Simulation summary

A sulfur-on-thallium antisite defect in TlTaS3 (Pnma, no. 62) (at the defect's most favorable μ limit) was studied in r²SCAN with HSE06 band edges (remark: further charges may be stable), where its formation energy in the +3 charge state with the Fermi level at the valence band maximum equals -0.86 eV, its formation energy in the +2 charge state with the Fermi level at the valence band maximum equals -0.54 eV and its formation energy in the +1 charge state with the Fermi level at the valence band maximum equals -0.12 eV.

The (1 1 1) surface plane of indium monotelluride (Pm-3m, no. 221) (top layer a half-occupied layer of Te, then In) was studied in r²SCAN+rVV10, where its vacuum work function equals 4.92 eV.

Within DFT (r2SCAN), the (1 0 1) surface plane of ScCoSi (Pnma, no. 62) (top layer ScSi, then Sc) is found to have an isotropic part of the surface stress tensor (positive for tension) of 0.9 N/m.

Oxygen-site fluorine in α-lithium orthoborate (Wyckoff position 4e at (0.47, 0.14, 0.4)) was studied in hybrid DFT (HSE06), where its ε(+/-) − Ev equals 5.14 eV and its Ec − ε(+/-) equals 2.13 eV.

Within hybrid DFT (HSE06), a zinc vacancy in CdZnTe2 (Cm, no. 8) (position 2a, x/a = 0.49, y/b = 0, z/c = 0.49) is found to have an ε(2+/0) − Ev of 0.24 eV and an Ec − ε(2+/0) of 1.59 eV.

The (0 0 1) surface plane of Hg2ZnSe3 (Cc, no. 9) (top layer a half-occupied layer of Se, then 2 Se and, on the other side, top layer a half-occupied layer of Se, then Hg2Zn) was studied in r²SCAN+rVV10, where its surface energy averaged over both terminations equals 0.57 J m⁻² and its mean direction-averaged surface stress (tensile positive) equals 0.2 N/m.

The (10-10) surface plane of Na2UF6 (P-3, no. 147) (top layer a half-occupied layer of Na, then 2 F) was studied in r²SCAN+U, where its occupied surface-state energy relative to the VBM equals 0.48 eV and its isotropic part of the surface stress tensor (positive for tension) equals 0.2 N/m.

Within DFT (r2SCAN), the (11-1) surface of SrRuO3 (P21/m) (ending in O over O and Ru) is found to have a surface formation energy of 1.17 J m⁻².

The (1 1 2) surface plane of tetragonal Rh2CoSb (top layer Rh2CoSb, then Rh2CoSb) was studied in DFT (r2SCAN), where its vacuum work function equals 4.59 eV.

The (0 1 0) surface plane of SrLaI4 (C2/c, no. 15) (top layer 2 I, then Sr) was studied in r²SCAN+rVV10, where its surface formation energy equals 0.22 J m⁻².

Within r²SCAN with HSE06 band edges, oxygen-site chlorine in Bi4O7 (P-1, no. 2) (2i site at (0.1, 0.68, 0.54), in equilibrium with the host's decomposition products) (remark: further charges may be stable) is found to have a formation energy in the +1 charge state with the Fermi level at the valence band maximum of 0.71 eV and a formation energy in the -1 charge state with the Fermi level at the valence band maximum of 3.01 eV.

A self-trapped hole (STH) in Li4SeO5 (C2/c, no. 15) was studied in DFT (r2SCAN), where its self-trapping energy equals 0.94 eV, its Et − Ev equals 2.66 eV and its distortion energy E_dist equals 1.72 eV.